Computed values

Task: estimate the LAK result for YPt$_{2}$Si$_{2}$ [I4/mmm] (remark: not checked against measurements; the lattice has imaginary phonons at 295 K in one or more functionals).
Answer: ballistic-limit conductance per cross-sectional area, current crossing the (001) plane 0.727 ×10¹⁵ S/m², ballistic-limit conductance per cross-sectional area, current crossing the (100) plane 0.619 ×10¹⁵ S/m², ballistic-limit conductance per cross-sectional area, current crossing the (110) plane 0.602 ×10¹⁵ S/m², ballistic-limit conductance per cross-sectional area, current crossing the (101) plane 0.654 ×10¹⁵ S/m², ballistic-limit conductance per cross-sectional area, current crossing the (111) plane 0.623 ×10¹⁵ S/m² and ⟨G/A⟩ in the ballistic limit, averaged over all plane normals 0.668 ×10¹⁵ S/m²